Computed values

## zinc-blende GaP (F-43m), Ga on P's site, charge 0, spin 1, about C3v symmetry
PBEsol on HSE06 geometries results
remark: the ground state is unsure
sum of Ga atomic spin populations: 1.18 electrons
sum of P atomic spin populations: 0.82 electrons

## LaF3(0001) surface, reaction La* + 3 F* + 2 NH3(g) → La vacancy + LaF(NH2)2(g) + 2 HF(g) at a top La atom (originally bonded to 9 F), 1.33 nm^2 surface supercell
RPBE//r2SCAN+rVV10 results
remark: r2SCAN+rVV10 missed its lab check on which materials etch
overall reaction energy per atom removed: 6.15 eV